First-principles data

RPBE//r2SCAN+rVV10 run on alpha-cristobalite SiO2 (101) surface, single silanol coverage 4.9 /nm², reaction O-Hf(NEt2)3* + H → O-Hf(NEt2)2* + HNEt2 (ligand's removal by a hydrogen atom; following O-H* + Hf(NEt2)4 → O-Hf(NEt2)3* + HNEt2; the grafted Hf is bonded to one O and one OH of the surface), 1.63 nm² simulation cell (remark: not checked against measurements; a lower path may exist) finished: activation energy from the start of the reaction path = 0.35 eV, ETS − E(separated reactants) = 0.43 eV, reverse barrier from the adsorbed products = 1.18 eV, overall activation energy, largest rise from any state to a later one, with desorption included = 0.43 eV